{"compound": "Fe2PtNiN", "space_group": "P4/mmm", "system": "Pd substituting for Ni, 1 in 6", "method": "DFT-PBEsol", "energy of substitution [eV]": 0.8}
{"compound": "reidite (zirconium silicate)", "space_group": "I41/a, tetragonal", "system": "O-site H (H_O), 1 out of 16", "method": "DFT (LDA)", "remark": "doubtful: it includes the strain energy of another functional's geometry", "energy of substitution [eV]": 6.5}